Computed values

With r2SCAN+rVV10, we obtain for a freestanding rutile-type GeO2 (P42/mnm) nanosheet with (101) faces and a thickness of 6 cation layers (2×1 cell, 1 × (3 O replaced by 2 N) on each face per 46 Å² cell) (remark: not checked against measurements) a surface stress fxx (x along the 8.81 Å cell edge, tensile > 0) of -2.83 N/m, a diagonal component of the surface stress tensor perpendicular to the 8.81 Å lattice vector (tension taken as positive) of 0.03 N/m and an absolute shear surface stress along the 8.81 Å lattice vector of 0.73 N/m.